Simulation summary

[r²SCAN] BIBO (BiB3O6): B/G = 1.64, longitudinal sound velocity = 4.38 km/s, transverse elastic wave velocity vt = 2.54 km/s, average sound speed v_avg = 2.81 km/s, θ_Debye = 373 K, amorphous limit of the lattice thermal conductivity = 1.0 W/mK
[r²SCAN] Cu15Ta3Nb2S20 (P-42m): B/G = 1.57, longitudinal sound velocity = 4.11 km/s, transverse elastic wave velocity vt = 2.41 km/s, average sound speed v_avg = 2.68 km/s, θ_Debye = 290 K, amorphous limit of the lattice thermal conductivity = 0.66 W/mK
[r²SCAN+rVV10] C12H14N2S6 (P-1, triclinic): B/G = 2.13, longitudinal sound velocity = 3.49 km/s, transverse elastic wave velocity vt = 1.88 km/s, average sound speed v_avg = 2.10 km/s, θ_Debye = 280 K, amorphous limit of the lattice thermal conductivity = 0.81 W/mK
[r²SCAN+U] LaCrO4 (P2_1/c, monoclinic): B/G = 2.44, longitudinal sound velocity = 5.65 km/s, transverse elastic wave velocity vt = 2.91 km/s, average sound speed v_avg = 3.26 km/s, θ_Debye = 405 K, amorphous limit of the lattice thermal conductivity = 1.1 W/mK
[r²SCAN] Ag6AuGa (P4/mmm) (remark: metallic, and in good metals electrons carry most of the heat): B/G = 4.07, longitudinal sound velocity = 3.58 km/s, transverse elastic wave velocity vt = 1.54 km/s, average sound speed v_avg = 1.74 km/s, θ_Debye = 201 K, amorphous limit of the lattice thermal conductivity = 0.56 W/mK
[r²SCAN+U] LaNiB3O7 (Cmme): B/G = 1.69, longitudinal sound velocity = 8.47 km/s, transverse elastic wave velocity vt = 4.87 km/s, average sound speed v_avg = 5.41 km/s, θ_Debye = 771 K, amorphous limit of the lattice thermal conductivity = 2.3 W/mK
[r²SCAN] Zr3S (I-4) (remark: metallic, and in good metals electrons carry most of the heat): B/G = 2.10, longitudinal sound velocity = 5.51 km/s, transverse elastic wave velocity vt = 2.97 km/s, average sound speed v_avg = 3.32 km/s, θ_Debye = 367 K, amorphous limit of the lattice thermal conductivity = 0.88 W/mK
[r²SCAN] LaMg4Pd2 (P4_2/mnm, tetragonal) (remark: metallic, and in good metals electrons carry most of the heat): B/G = 2.52, longitudinal sound velocity = 4.37 km/s, transverse elastic wave velocity vt = 2.23 km/s, average sound speed v_avg = 2.50 km/s, θ_Debye = 268 K, amorphous limit of the lattice thermal conductivity = 0.64 W/mK